DFT results

According to SevenNet-l3i5 (machine-learned potential), Cr1 N4 Ru1 Ti2 [No. 187] has a min. optical phonon freq. at Γ (imag. as negative) of 48.07 cm-1. At the r²SCAN level, Ag1 Co1 Cu1 Sn1 [No. 47] (under +3% shear between [010] and [100]) shows a min. optical phonon freq. at Γ (imag. as negative) of 72.79 cm-1. At the PET-OMat-S (machine-learned potential) level, O1 V6 [No. 162] shows a min. optical phonon freq. at Γ (imag. as negative) of 117.6 cm-1. At the MACE-MPA-0 (machine-learned potential) level, Hf3 In1 O1 [No. 63] shows a min. optical phonon freq. at Γ (imag. as negative) of 46.46 cm-1. At the EAM (force field) level, Cu1 Pd2 Pt1 [No. 123] shows a min. optical phonon freq. at Γ (imag. as negative) of 124.1 cm-1. At the PBEsol+D3 level, As1 Cl2 H5 [No. 44] shows a min. optical phonon freq. at Γ (imag. as negative) of 26.07 cm-1. According to DFT-LDA, Co4 Ni1 Rh1 [No. 187] has a min. optical phonon freq. at Γ (imag. as negative) of 83.68 cm-1. According to rev-vdW-DF2, As1 Br1 Se1 [No. 156] has a min. optical phonon freq. at Γ (imag. as negative) of 87.00 cm-1, a strong-absorption onset (α = 10 μm⁻¹) of 1.522 eV, a spectral reflectance at 589 nm of 45.03 %, a real part of the complex refractive index at 589 nm of 4.775, an absorption index k at 589 nm of 1.183 and a real part of the complex refractive index at 193 nm of 0.720. At the rVV10 level, C<sub>16</sub>H<sub>10</sub>O<sub>4</sub>S<sub>10</sub> [No. 2] (P = 1 GPa) shows a min. optical phonon freq. at Γ (imag. as negative) of 33.56 cm-1. According to MACE-MPA-0 (machine-learned potential), Nb1 O6 Rb2 Ta1 [No. 44] has a min. optical phonon freq. at Γ (imag. as negative) of 68.44 cm-1. At the HSE03 level, Ag2 Al1 Sc4 Zn1 [No. 166] shows a min. optical phonon freq. at Γ (imag. as negative) of 64.39 cm-1. According to GGA-PBEsol, C<sub>6</sub>H<sub>28</sub>N<sub>6</sub>S<sub>6</sub>Ge<sub>2</sub> [No. 2] has a min. optical phonon freq. at Γ (imag. as negative) of 43.85 cm-1, an ε<sub>∞</sub> (isotropic average) of 3.444 and an orientationally averaged refractive index in the long-wavelength limit of 1.856. According to PET-OMat-S (machine-learned potential), Hf1 Nb2 Ta6 [No. 164] has a min. optical phonon freq. at Γ (imag. as negative) of 58.23 cm-1. At the EAM (force field) level, Fe4 Pd3 Pt1 [No. 12] shows a min. optical phonon freq. at Γ (imag. as negative) of 78.99 cm-1. According to rVV10, Li1 Pb1 Rh1 Ti1 [No. 216] has a min. optical phonon freq. at Γ (imag. as negative) of 154.0 cm-1. At the HSE06+D3(BJ) level, C<sub>13</sub>H<sub>16</sub>Ru [No. 2] (P = 2 GPa) shows a min. optical phonon freq. at Γ (imag. as negative) of 48.92 cm-1.